MgZn2O3 (P3m1, trigonal), +3% biaxial strain in the (0001) plane; PBEsol (remark: without LO-TO splitting); highest Γ-point phonon frequency 559 cm-1
CdHg2ZnS4 (Cm); GW (G0W0 from HSE06); calculated bandgap energy 1.50 eV
V2WSi2 (P4/mbm, tetragonal); PBEsol; bulk elastic modulus 224 GPa
Heusler MnCo2Si (Fm-3m); PBEsol+DMFT; largest screened d-shell local moment in the paramagnetic phase 3.303 μ_B; maximum short-time (τ = 0) d-shell moment 3.503 μ_B